DFT results

amorphous Ga<sub>2</sub>O<sub>3</sub>, Ga atom (neighbours O at 1.81, 1.85, 1.87 and 1.88 Å; nearest metal Ga at 2.81 Å; 2.11 Å from the defect) at an O vacancy (charge +2; the missing O was bonded to 3 Ga; nearest metals Ga at 2.1 Å, Ga at 2.2 Å, Ga at 3.0 Å, Ga at 3.1 Å and Ga at 3.3 Å) by HSE06 ΔSCF on r2SCAN geometries (remark: not checked against measurements; a learned potential made the glass; without the cell's charged background, about 0.2 eV higher per unit of positive charge) => core-level Ga 2p binding-energy shift (relative to its element's mean in the defect-free film) 0.68 eV